Simulation summary

When a W atom (in C12H30N4W; bonded to 4 N, and to N of the surface) of reacted W(NtBu)2(NMe2)2 (split into C10H24N3W (on N and Ta) and C2H6N (on Ta)) on clean, distorted cubic TaN(100) surface (areal coverage of 0.65 per square nanometer) is calculated with PBEsol ΔSCF on r²SCAN+rVV10 geometries (remark: not checked against measurements; the thin slab distorts; the surface is metastable, as it has a lower form; the slab is probably too thin, so it may be 0.4 eV off; other products may be lower; less sure for a transition metal in a compound), the core-level W 4f7/2 binding-energy shift (relative to W bonded to 4 N in gaseous W(NtBu)2(NMe2)2, after adding the adsorbate-free surface's work function) is -1.97 eV.

We ran r²SCAN+rVV10//rev-vdW-DF2 on NH3 on Cl-precovered Mo(321) (7.2 Cl/nm²) (surface cell area 1.11 nm²) (remark: the same calculation in rev-vdW-DF2 missed its lab check on clean surfaces) and found that its ΔE_ads (negative for stable adsorption) is -1.30 eV and its coverage-induced change in adsorption energy from the clean surface (positive if weaker) is 0.00 eV.

We ran DD-PBE0 on HSE06 geometries on La on Hf's site next to Sc on Hf's site in HfZrO4 (Pc) (polar orthorhombic phase, Hf and Zr in alternate (001) planes, charge -1, spin 1/2, about C1 symmetry, nucleus: La with 8 O at 2.30 to 2.94 Å, part of the defect, 2.31 Å from the atom with the most spin) (remark: this charge is never the stable one; the isotropic part lacks core polarization) and found that its isotropic hyperfine constant a_iso of ¹³⁹La is 128 MHz and its lanthanum-139 axial hyperfine parameter b (with A∥ = a + 2b) is 46.6 MHz.

When a BaTiO3-based perovskite alloy with 2 Nd on the Ba sublattice and 2 Al on the Ti sublattice per 8 formula units (single quasi-random supercell, zero stress) is calculated with PBEsol (remark: not checked against measurements), the E − 0.75 E(perovskite BaTiO3) − 0.25 E(perovskite NdAlO3) is 162.9 meV per formula unit.